First-principles data

SrCeZn4 in Imm2, no. 44 / r2SCAN / average Bader volume per Sr atom 19.4 Å^3 / average Bader volume per Ce atom 24.1 Å^3 / average Bader volume per Zn atom 22.8 Å^3
MoNi12Sn3 in P4/mmm / r2SCAN / average Bader volume per Mo atom 13.0 Å^3 / average Bader volume per Ni atom 11.6 Å^3 / average Bader volume per Sn atom 14.9 Å^3
MgGeF6 in Fm-3m, no. 225 / r2SCAN / average Bader volume per Mg atom 4.5 Å^3 / average Bader volume per Ge atom 5.3 Å^3 / average Bader volume per F atom 15.0 Å^3
Sr2FeF6 in P2_1/c, no. 14 / r2SCAN+U / average Bader volume per Sr atom 16.4 Å^3 / average Bader volume per Fe atom 9.1 Å^3 / average Bader volume per F atom 15.4 Å^3
AgVO3 in P2_1/m, no. 11 / r2SCAN / average Bader volume per Ag atom 20.2 Å^3 / average Bader volume per V atom 7.3 Å^3 / average Bader volume per O atom 14.8 Å^3
KTi2V3O12 in R-3c / r2SCAN / average Bader volume per K atom 21.2 Å^3 / average Bader volume per Ti atom 6.8 Å^3 / average Bader volume per V atom 7.7 Å^3 / average Bader volume per O atom 17.0 Å^3
Y2GeBr2 in P-3m1, no. 164 / r2SCAN+rVV10 / average Bader volume per Y atom 16.0 Å^3 / average Bader volume per Ge atom 34.5 Å^3 / average Bader volume per Br atom 38.3 Å^3
CsCuF5 in Immm / r2SCAN / average Bader volume per Cs atom 33.5 Å^3 / average Bader volume per Cu atom 6.4 Å^3 / average Bader volume per F atom 14.3 Å^3
Rb2UO2I4 in C2/m / r2SCAN+rVV10 / average Bader volume per Rb atom 29.9 Å^3 / average Bader volume per U atom 17.9 Å^3 / average Bader volume per O atom 20.6 Å^3 / average Bader volume per I atom 52.5 Å^3
TmPtGe in Pnma, no. 62 / r2SCAN / average Bader volume per Tm atom 14.6 Å^3 / average Bader volume per Pt atom 24.3 Å^3 / average Bader volume per Ge atom 17.2 Å^3
CoGe in P6_3/mmc, no. 194 / r2SCAN / average Bader volume per Co atom 11.9 Å^3 / average Bader volume per Ge atom 14.8 Å^3
Lu3Rh9Sn3Si2 in P-62m, no. 189 / r2SCAN / average Bader volume per Lu atom 13.7 Å^3 / average Bader volume per Rh atom 18.7 Å^3 / average Bader volume per Sn atom 16.7 Å^3 / average Bader volume per Si atom 10.6 Å^3
VP2Se6 in R3, no. 146 / r2SCAN+rVV10 / average Bader volume per V atom 10.5 Å^3 / average Bader volume per P atom 14.9 Å^3 / average Bader volume per Se atom 30.0 Å^3
Li2UAt6 in P-31m, no. 162 / r2SCAN+rVV10 / average Bader volume per Li atom 4.3 Å^3 / average Bader volume per U atom 22.9 Å^3 / average Bader volume per At atom 53.0 Å^3
Ca6Ag2N in P2_1/c, no. 14 / r2SCAN / average Bader volume per Ca atom 18.4 Å^3 / average Bader volume per Ag atom 61.3 Å^3 / average Bader volume per N atom 21.3 Å^3
SrPd4B in Pnma / r2SCAN / average Bader volume per Sr atom 17.8 Å^3 / average Bader volume per Pd atom 18.8 Å^3 / average Bader volume per B atom 7.2 Å^3